Calculated properties

formula; symmetry; system; functional; remark; result; observed
BaAsO3; Fm-3m; -; GGA-PBEsol; -; energy of formation -1.97 eV per atom; -
infinite-layer SrCuO2; P4/mmm; -1.6% biaxial strain in the (001) plane; PET-OMAD-S (machine-learned potential); -; volume 12.6 Å³ per atom; -
LaRu2Cu2C; P4/mmm; -; r²SCAN; -; volume 15.2 Å³ per atom; -
LaInC; P4/nmm; -; rMS-RPBEl; -; volume 24.8 Å³ per atom; -
beta-Sn; I41/amd; (100) in-plane biaxial strain of -0.8%; r²SCAN; without LO-TO splitting; top optical phonon 127 cm⁻¹; Sn (β-Sn, I41/amd): highest zone-centre phonon 126.6 cm⁻¹ (Γ5 mode, zero-pressure value of fit to pressure data, Raman spectroscopy)
NaCuAl2O4; R-3m; superlattice, 2/2 stacking; SevenNet-0 (machine-learned potential); -; volume 9.6 Å³ per atom; -
Sr2RhZn; R3m; -; MACE-MPA-0 (machine-learned potential); -; bulk modulus 23 GPa; -
CsAuTeSe2; C2/c; -; OFR2; -; hole mass (harmonic mean over directions) 0.521 m_e; -
Ag2HgBr2I2; P1; +0.75% biaxial strain in the (010) plane; GGA-PBEsol; doubtful; static permittivity 9.1; -
ordered Ba0.5Ca0.5AuAs0.75P0.25; Cm; -; PET-OMAD-S (machine-learned potential); -; volume 23.7 Å³ per atom; -
NaFeI4; I-4; -; TASK; -; largest spin moment on one atom 3.858 μB; -
ordered Hf0.5Zr0.5TaV2Ge2; I4mm; -; SCAN+rVV10; -; theoretical band gap 0.00 eV; -
Zr3B4; Immm; -; r²SCAN; -; resistivity at 300 K 20.5 μΩ cm; -
V5Ru; Cmmm; (100) in-plane biaxial strain of -1.5%; PET-OMAD-S (machine-learned potential); -; volume 12.7 Å³ per atom; -
Mg2PtO4; Imma; -; GGA-PBEsol; -; "lowest optical phonon at the zone centre (negative if imaginary) 134.3 cm⁻¹; mean lattice thermal conductivity at 300 K 38.92 W/(m K); mean lattice thermal conductivity at 300 K with a single isotope of each element 39.67 W/(m K)"; -
AlWN3; Ama2; -; r²SCAN; -; volume 13.4 Å³ per atom; -
BeZn4Se5; I-4; -; MACE-MPA-0 (machine-learned potential); -; "elastic constant C44 40.51 GPa; Poisson's ratio (Hill average) 0.293; longitudinal speed of sound in a polycrystal 4.523 km/s; transverse speed of sound in a polycrystal 2.446 km/s; elastic Debye temperature 288.5 K"; -
Fr2PdH6; Fm-3m; pressure: 1 GPa; GGA-PBEsol; -; theoretical band gap 3.24 eV; -
CaPbF6; Fm-3m; -; evGW0@PBEsol; -; theoretical smallest direct gap 7.782 eV; -
SrMg5P4; P-3m1; -; rMS-RPBEl; -; energy of formation -0.84 eV per atom; -
NaRhSe2; R-3m; -; r²SCAN; -; "density 5.789 g/cm³; mean distance to the nearest neighbour 2.635 Å; lattice constant a 3.778 Å; lattice constant c 19.76 Å; mean distance from the Se site to its 3 nearest neighbours 2.520 Å"; -
TaNb4VC3; P3m1; -; HSE; doubtful: it includes the strain energy of another functional's geometry; energy of formation -0.65 eV per atom; -
ordered Ba1.5Sr0.5N2Br; P1; lattice fixed to that of Ba3SrN4I2; r²SCAN; -; lowest optical phonon at the zone centre (negative if imaginary) 51.15 cm⁻¹; -
Ta2Nb3VC3; P3m1; -; GGA-PBEsol; -; "elastic constant C33 466.1 GPa; elastic constant C44 71.59 GPa; Poisson's ratio (Hill average) 0.316; longitudinal speed of sound in a polycrystal 6.112 km/s; transverse speed of sound in a polycrystal 3.168 km/s; elastic Debye temperature 446.2 K"; -
ordered W0.375Mo0.625; P4mm; lattice fixed to that of Ta3Mo5; DFT-LDA; doubtful; density of states within about 0.2 eV of the Fermi level 0.551 states/eV per atom; -
rutile GeO2; P42/mnm; +1.6% [001] uniaxial strain, lateral dimensions fixed; GW (G0W0 from r2SCAN); -; theoretical band gap 3.83 eV; unstrained GeO2 (rutile, P42/mnm): band gap 4.68 eV
CdBe6S7; R3m; -; PET-MAD-S 1.6+D3(BJ) (machine-learned potential); -; "shear modulus (Hill average) 53.25 GPa; Young's modulus (Hill average) 133.2 GPa; elastic constant C11 165.8 GPa; elastic constant C12 48.09 GPa; elastic constant C13 41.85 GPa; elastic constant C33 209.5 GPa"; -
ordered MgSe0.5Te0.5; P3m1; -; r²SCAN; -; theoretical smallest direct gap 2.421 eV; -
MgPdInSn; P3m1; -; GGA-PBEsol; -; elastic Debye temperature 232.0 K; -
Ca3SeTe2; P-3m1; -; MACE-MPA-0 (machine-learned potential); -; energy of formation -1.78 eV per atom; -
NaAuCdS2; P3m1; -; GGA-PBEsol; -; volume 22.0 Å³ per atom; -
SrAgO2; P4/mmm; +1.6% [001] uniaxial strain, lateral dimensions fixed; HSE; -; lowest optical phonon at the zone centre (negative if imaginary) 96.85 cm⁻¹; -